Simulation summary

ZrZnGe2 (P4/nmm) by DFT-LDA -> formation enthalpy -0.54 eV/atom
D03 YMg$_{3}$ by optB88-vdW -> formation enthalpy -0.09 eV/atom
hexagonal Pd$_{2}$HfSi (No. 194) by DFT-LDA (remark: doubtful: it includes the strain energy of another functional's geometry) -> formation enthalpy -0.80 eV/atom
In2HfBr2I4 (C2/m) by HSE06 hybrid DFT -> formation enthalpy -1.04 eV/atom
hexagonal Ag$_{3}$Au$_{2}$Mg$_{3}$ (No. 189) by HSE06 hybrid DFT (remark: doubtful: it includes the strain energy of another functional's geometry) -> formation enthalpy -0.33 eV/atom
orthorhombic SnAu$_{2}$Y$_{2}$ (No. 71) by r2SCAN meta-GGA -> formation enthalpy -0.84 eV/atom
tetragonal TiHf$_{3}$CN$_{3}$ (No. 123) by MACE-MPA-0 (machine-learned potential) -> formation enthalpy -1.61 eV/atom
AlB2-type hafnium diboride (No. 191) by SCAN -> formation enthalpy -1.05 eV/atom; vs experimental value: formation enthalpy = -80 kcal/mol, or -1.16 eV/atom (298 K)
rhombohedral WMoTa$_{2}$C$_{3}$ (No. 160) by PET-OMat-S (machine-learned potential) -> formation enthalpy -0.24 eV/atom
orthorhombic ordered FrBr$_{0.75}$I$_{0.25}$ (No. 65) by HSE06 hybrid DFT -> formation enthalpy -1.83 eV/atom
AuAg (P-6m2) by PET-OMAD-S (machine-learned potential) -> formation enthalpy -0.04 eV/atom; vs experimental value: Ag0.5Au0.5 (alloy, Fm-3m): formation enthalpy = -0.95 kcal/mol (solid solution)
rhombohedral ordered In$_{0.6}$Al$_{0.4}$Sb (No. 160) by PET-OMat-S (machine-learned potential) -> formation enthalpy -0.11 eV/atom